Calculated properties

quartz (SiO2) (P3221), carbon substitutional on oxygen neighboring a carbon substitutional on silicon, charge -1, spin 1/2, about C1 symmetry, nucleus: C with 1 C at 1.50 Å and 2 Si at 1.85 to 2.08 Å, part of the defect and with the most spin by PBEsol on HSE06 geometries (remark: this charge is never the stable one) -> isotropic ¹³C hyperfine coupling a 78.9 MHz, axial ¹³C hyperfine coupling b (A∥ = a + 2b) 68.1 MHz, net spin on the atom (in its Voronoi cell) 0.780 electrons
SiPh(OMe)3 adsorbed on Si(100)-(2×1), with one H on each dimer atom, coverage 0.42 per nm², intact by r²SCAN+rVV10 -> deformation energy of the surface 0.01 eV, deformation energy of the adsorbate 0.05 eV, interaction energy of the deformed adsorbate and surface -0.57 eV, nonlocal dispersion term of the adsorption energy -0.43 eV
IrP2 (iridium phosphide) (P21/c) by optB88-vdW//rev-vdW-DF2 (remark: not checked against measurements) -> formation energy (from solid Ir and black phosphorus) -0.7 eV per atom
Si0.5Ge0.5(100)-(2×1), with one F on each dimer atom, etch step (*Ge)2SiF2 → the surface without it + SiF2(g) (SiF2 leaving; once the site has reacted with 1 F2), at a site where one Si atom starts bonded to F at 1.58, F at 1.59, Ge at 2.37, Ge at 2.37 Å, 1.22 nm² cell by r²SCAN+rVV10 (remark: this method missed its lab check on desorption; one random arrangement of the alloy) -> reaction energy (to the separated products) 2.88 eV
Si-for-Al substitution at the Σ9 (221)[1-10] STGB of CsCl-type RuAl, one solute atom per 0.80 nm² by r2SCAN meta-GGA (remark: not checked against measurements) -> Rice-Wang change in the work of separation per solute atom (negative if embrittling) (solute at its most stable site on either fracture surface) 0.17 eV, change in the work of separation per area (solute at its most stable site on either fracture surface) 0.03 J/m², free-surface segregation energy from a substitutional site in bulk RuAl (negative if bound) (solute at its most stable site on either fracture surface) -0.15 eV
gas-phase dissociative ionization e⁻ + NbEtCl4 → NbEtCl3⁺ + Cl + 2 e⁻ by B2GP-PLYP-D3(BJ)//ωB97X-D3(BJ) (remark: not checked against measurements) -> thermochemical threshold energy at 0 K 10.42 eV
O_i in amorphous InGaZnO4 with a low mass density of 5.53 g/cm³, at a site where it rests at charge 0 as a peroxide ion, with O bonded to Ga at 1.86 Å, and O bonded to Zn at 2.12 Å, Zn at 2.14 Å, In at 2.22 Å, Fermi level at the conduction band minimum, against ½O2 by HISS (remark: a learned potential made the glass; not checked against measurements, and a related check on crystals missed; one site in one model) -> formation energy (charge 0) 0.61 eV, formation energy (charge -2) -1.41 eV
the gas-phase dissociative electron attachment e⁻ + HfOCl2 → HfOCl + Cl⁻ by ωB97M-V//ωB97X-D3(BJ) (remark: not checked against measurements) -> thermochemical threshold energy at 0 K 1.45 eV
zinc-blende SiC, oxygen substitutional on carbon, 3C polytype, charge +1, spin 1/2, about Td symmetry, nucleus: Si with 4 C at 1.88 to 1.92 Å, 2.99 Å from the atom with the most spin, mean of 12 alike by DD-PBE0 on HSE06 geometries (remark: the cell is far too small for this state; the isotropic part lacks core polarization) -> isotropic ²⁹Si hyperfine coupling a -0.90 MHz, axial ²⁹Si hyperfine coupling b (A∥ = a + 2b) -0.38 MHz
5-layer stack of MoS2 in AbA CaC BcB CaC AbA stacking, sites lettered from the bottom, anions in capitals by DFT-LDA (remark: not checked against measurements) -> valence band maximum relative to the vacuum above -5.510 eV, conduction band minimum relative to the vacuum above -4.704 eV
4H polytype of SiC (P6₃mc) with gallium substituted for 2.78% of its silicon atoms (1.3×10²¹ dopants per cm³), periodic array of neutral dopants, site beside 4 C (hexagonal), at the undoped r2SCAN lattice, site symmetry 3m, no spin-orbit coupling by TASK on r²SCAN geometries (remark: not checked against measurements; another form is close in energy, and other methods may prefer it) -> Fermi level below the valence band edge (undoped host with as many holes in rigid bands) 0.204 eV, density of states at the Fermi level (undoped host with as many holes in rigid bands) 9.8e+21 per eV per cm³
CoSi2 (cobalt silicide) (Fm-3m), unsupported 1.13-nm-thick nanosheet with (110) faces, made, 6 atomic layers, with 5 F atoms/nm² adsorbed in an ordered layer on the top face, 300 K, current along [1-10], by projection on atomic spheres by r2SCAN meta-GGA -> share of the ballistic conductance (on the adsorbed F) 0.8 %, share of the ballistic conductance (layer 1 from the top, Co/Si) 18.4 %, share of the ballistic conductance (layer 2 from the top, Co/Si) 14.8 %, share of the ballistic conductance (layer 3 from the top, Co/Si) 14.4 %, share of the ballistic conductance (layer 4 from the top, Co/Si) 14.9 %, share of the ballistic conductance (layer 5 from the top, Co/Si) 14.4 %
gas-phase ion-pair formation e⁻ + HfCpBr2 → HfBr2⁺ + Cp⁻ + e⁻ by r²SCAN-D4//ωB97X-D3(BJ) (remark: not checked against measurements) -> thermochemical threshold energy at 0 K 10.27 eV
intermediate in the aqueous oxidation of the Si-Si bond of Si(SiH3)(OH)2-SiH3 (a cluster model of silicon) by peracetic acid with HF, 3 further explicit waters, etchant at 1 mol/L, its parts already together, multistep oxidation; at this point: adduct by B3LYP-D4/C-PCM -> Si-Si distance (bond to the leaving group) 2.371 Å
β-Si3N4(0001) with 6.0 NH2 and 6.0 NH per nm², reaction N-H* + HfBr4 → N-HfBr3* + HBr (first ligand exchange), 1.50 nm² cell by ωB97M-V//r²SCAN+rVV10 (remark: r2SCAN+rVV10 missed its lab check on barriers; a lower path may exist) -> transition-state energy (relative to the separated reactants) -0.48 eV, reverse barrier (from an intermediate) 0.76 eV
amorphous ternary oxide containing gallium and zinc in a mole ratio of 5 to 1, O atom (bonded to 3 Ga; to 4 Ga without the defect; 3.36 Å from the defect) at interstitial H (charge +1; as a hydroxyl; nearest metals Ga at 2.3 Å, Ga at 2.4 Å, Ga at 2.5 Å, Ga at 2.5 Å and Ga at 3.1 Å) by r2SCAN meta-GGA (remark: not checked against measurements; a learned potential made the glass; without the cell's charged background, about 0.2 eV higher per unit of positive charge; with the core hole its sign may differ) -> initial-state O 1s binding-energy shift (relative to its element's mean in the defect-free film) -0.55 eV, initial-state O 1s binding-energy shift (relative to the same atom without the defect) -0.82 eV
diffusion of the Si vacancy along the coincidence interface of tetragonal MoSi2(110) with N-terminated WC-type TaN(0001), matched at 4:9 surface cells, rotated by 0.1°, TaN strained by 2.8% and 2.5% by DFT (PBEsol) (remark: the same calculation in r2SCAN missed its lab check; an idealized interface) -> segregation energy from the same defect in bulk MoSi2 (negative if bound) -1.72 eV
Mo(110), with half a layer of O in threefold hollows (2×1), C atom (bonded to 3 H and N; one of 8 alike) of intact adsorbed Zr(NMe2)4, coverage 0.89 per nm² by RPBE ΔSCF on r²SCAN+rVV10 geometries (remark: its lab check passed, but had no case like this; partly dissociated, with a bond stretched by over 18%) -> core-level C 1s binding energy (from the Fermi level, calibrated to one measured line) 285.26 eV
baddeleyite-type HfO2, indium substitutional on hafnium neighboring an oxygen monovacancy, on the O site with 3 Hf neighbours at a mean 2.08 Å, net spin 1 μB at charge 0 and 0 μB at charge -1 by DD-r²SCAN (remark: one charge is never the lowest (negative U); one vibration describes it poorly; the host also self-traps holes; such barriers missed their lab check, and real ones can be far lower) -> classical capture barrier from the configuration-coordinate curves (hole capture at charge -1) 1.58 eV, Marcus capture barrier (hole capture at charge -1) 0.85 eV
attack of OH⁻, accompanied by N(CH3)4⁺, that cleaves the Si–Ge bond of SiH2(GeH3)-GeH3 (a molecular model of SiGe) in water, 3 further explicit waters, etchant at 1 mol/L, its parts already together, associative path by ωB97M-V/C-PCM//B3LYP-D4 (remark: this method missed its lab check; the change with temperature is unreliable; a structure keeps a stray imaginary mode; the vibrations don't confirm a saddle; ωB97M-V's barriers for Ge and SiGe are far above those from measured etch rates) -> log10 of the Eyring rate per bond in s⁻¹ (80 °C, 1 mol/L of preassociated etchant) 5.6
NiSi (nickel silicide) (Pmmn), r2SCAN structure, axes a < b < c by PBEsol + Boltzmann transport with a constant mean free path (remark: the same calculation in r2SCAN missed its lab check; the mean Hall coefficient's sign depends on the scattering that is assumed) -> ordinary weak-field Hall coefficient at 295 K (negative if electron-like) (field along a) -1.34 ×10⁻¹⁰ m³/C, ordinary weak-field Hall coefficient at 295 K (negative if electron-like) (field along b) -3.60 ×10⁻¹⁰ m³/C, ordinary weak-field Hall coefficient at 295 K (negative if electron-like) (field along c) 0.118 ×10⁻¹⁰ m³/C, ordinary weak-field Hall coefficient at 295 K (negative if electron-like) (averaged over directions) -1.61 ×10⁻¹⁰ m³/C
amorphous In2O3, In atom (neighbours O at 2.07, 2.14, 2.24, 2.24, 2.26 and 2.33 Å; nearest metal In at 3.20 Å; 5.22 Å from the defect) at an O vacancy (charge +1; the missing O was bonded to 3 In; nearest metals In at 2.0 Å, In at 2.1 Å, In at 2.5 Å, In at 3.4 Å and In at 3.7 Å) by LAK on r²SCAN geometries (remark: a learned potential made the glass; this form is never the stable one in HSE06) -> net s spin on the atom (in its PAW sphere) 0.002 electrons, net p spin on the atom (in its PAW sphere) 0.001 electrons, net d spin on the atom (in its PAW sphere) 0.001 electrons
CH3CH2CH3 adsorbed on Al/Sc-terminated Al3Sc(111) by rev-vdW-DF2 (remark: this method missed its lab check on binding energies) -> harmonic free energy of adsorption at 10 Pa (200 °C) 0.70 eV, harmonic free energy of adsorption at 10 Pa (300 °C) 0.91 eV, harmonic free energy of adsorption at 10 Pa (400 °C) 1.13 eV
reaction O2* → 2 O* on Ru/Si-terminated CsCl-type RuSi(110) precovered with 13.4 O per nm², 0.97 nm² cell by harmonic transition-state theory on RPBE//rev-vdW-DF2 (remark: the layer has a lower arrangement that the search missed; the surface itself rearranges; the layer rearranges into a higher form than its reference, and a lower one may exist; may include a further rebuilding of the surface; the path may rise further; any barrier to entering the layer is left out; only an estimate, as no saddle converged) -> log10 of the reaction probability per collision from the gas (300 °C, if the layer doesn't block it) 0.0